At the HSE06 level, Cs2Ga2Sb2O7 in P-3m1 shows a calculated E_g^dir of 4.76 eV, a calculated electronic band gap E_g with SOC included of 4.66 eV and a calculated E_g^dir (with SOC) of 4.75 eV.
According to r2SCAN, Ba₂GaSn₂ in C2/m, #12 has a PDOS(E_F) of barium 5d orbitals per eV per atom of Ba of 0.35, a PDOS(E_F) of gallium 4s orbitals per eV per atom of Ga of 0.038, a PDOS(E_F) of gallium 4p orbitals per eV per atom of Ga of 0.15, a PDOS(E_F) of tin 5s orbitals per eV per atom of Sn of 0.022 and a PDOS(E_F) of tin 5p orbitals per eV per atom of Sn of 0.29.
At the r2SCAN+rVV10 level, La₆Pt₂AsSe₃ in C2/m, #12 shows an imaginary part of the interband dielectric function at 3 eV of 4.8 and an imaginary part of the interband dielectric function at 5 eV of 7.8.
According to r2SCAN, Ag₅Cu₃F₁₂ in P-62m, #189 has a mean atomic volume of 13.2 A^3/atom.
According to r2SCAN, Hf₃Ti₃GaSb₂ in P-62m, #189 has a DOS at E_F of 0.27 per eV per atom.
According to r2SCAN+rVV10 shifted to the HSE06 gap, Li4GaBr5 in P3m1 has a refractive index in the long-wavelength limit of 1.79, an optical dielectric constant of 3.19, an optical constant n at 589 nm of 1.84, a Δn(λ → ∞) of 0.041, a Δn(589 nm) of 0.045 and a constringence of 21.
At the HSE06 level, Li₂ZrTiRh₂Sn₂ in P-4m2, #115 shows a calculated VBM–CBM gap of 1.54 eV.
According to r2SCAN, ScPtAlSi in Cmc2₁, #36 has an enthalpy of formation of -0.98 eV/atom.
At the r2SCAN level, Cs(HF)(H₂PO₄) in Pbca, #61 shows a ΔE_hull of 0.0 meV atom⁻¹, a cohesive energy of 4.26 eV/atom and a mass density of 3.00 g/cc.
At the r2SCAN+U level, FePO₄ in Pc, #7 shows an energy separation to the next valence band of the same spin of 0.00 eV.
According to r2SCAN, La₂Sn in Pnma, #62 has a net magnetic moment μ of 0.00 Bohr magnetons per atom.
At the r2SCAN level, YFe₆Sn₆ in Immm, #71 shows a density of states at the Fermi level with spin-orbit coupling of 0.38 per eV per atom.
At the r2SCAN+rVV10 level, CaInBi₂ in P4/mmm, #123 shows a mean atomic volume of 29.9 A^3/atom.
At the r2SCAN level, KLuS₂ in R-3m, #166 shows a m_h* (ab plane) of 0.57 m₀ and a hole effective mass along the c axis of 4.3 m₀.
At the r2SCAN level, Fe2CoPtN in P4/mmm shows an intraband plasma frequency of 3.51 eV, a root mean square (RMS) electron velocity on the Fermi surface of 3.07 ×10⁵ m/s, a λ × ρ_0 of 13.8 ×10⁻¹⁶ Ω m², a min. plasma freq. of 3.33 eV, a largest principal plasma frequency of 3.59 eV and a best-axis ρλ of 13.1 ×10⁻¹⁶ Ω m².
According to r2SCAN, Zr₄FeCo₃ in I4/mmm, #139 has a volume magnetization μ_0M of 0.29 T and a spin polarization at the Fermi level of 58 %.